Crystal; Symmetry; Case; Theory; Volume [Å³/atom]
CaOsO4; I41/a, tetragonal; -; PBEsol; 12.7
Cs2KAsF6; Fm-3m; -; HSE06; 20.2
Ba2CuIrGe6; Amm2; -; MACE-MPA-0 (machine-learned potential); 22.0
InGaSeTe; P3m1, trigonal; -0.5% equibiaxial strain in (0001); HSE06+D3; 30.2